Simulation summary

reaction Rh(hfac)(CO)2* → Rh(hfac)(CO)* + CO* on Rh(211) precovered with 5.6 CO per nm², 1.78 nm² cell, hfac: hexafluoroacetylacetonate; harmonic transition-state theory on rev-vdW-DF2 (remark: this method missed its lab check on clean surfaces' barriers; may be too fast, as any rise to the separated fragments isn't counted); 200 °C forward rate constant, log10(k/s⁻¹): 11.0; 300 °C forward rate constant, log10(k/s⁻¹): 11.4; 400 °C forward rate constant, log10(k/s⁻¹): 11.6; log10 of the reactive uptake coefficient at 300 °C, excluding site blocking by the layer: 0.0
scission of surface-bound CHCHCCHCCH into surface-bound CHCCHCCH and CH on Ir(100); harmonic transition-state theory on RPBE//rev-vdW-DF2; 200 °C forward rate constant, log10(k/s⁻¹): 1.9; 300 °C forward rate constant, log10(k/s⁻¹): 3.9; 400 °C forward rate constant, log10(k/s⁻¹): 5.3; log10 of the reverse rate constant in s⁻¹ at 300 °C, per site at unit coverages: 1.7
reaction Ru(CH2CHCH2)2(cod)* → Ru(CH2CHCH2)(cod)* + CH2CHCH2* on Ru(0001) precovered with 7.5 NH per nm², 1.59 nm² cell, cod: 1,5-cyclooctadiene; harmonic transition-state theory on r²SCAN+rVV10//rev-vdW-DF2 (remark: the same calculation in rev-vdW-DF2 missed its lab check on clean surfaces' barriers; the layer has a lower arrangement that the search missed; may be too fast, as any rise to the separated fragments isn't counted); 200 °C forward rate constant, log10(k/s⁻¹): -0.6; 300 °C forward rate constant, log10(k/s⁻¹): 1.9; 400 °C forward rate constant, log10(k/s⁻¹): 3.6; log10 of the reactive uptake coefficient at 300 °C, excluding site blocking by the layer: -6.2
HCOOH* → HCOO* + H* on Mo(110) precovered with 2.7 N(CH3)2/nm², 1.12 nm² cell; harmonic transition-state theory on RPBE//rev-vdW-DF2; 200 °C forward rate constant, log10(k/s⁻¹): 10.9; 300 °C forward rate constant, log10(k/s⁻¹): 11.3; 400 °C forward rate constant, log10(k/s⁻¹): 11.6; log10 of the reverse rate constant in s⁻¹ at 300 °C, per site at unit coverages: -2.0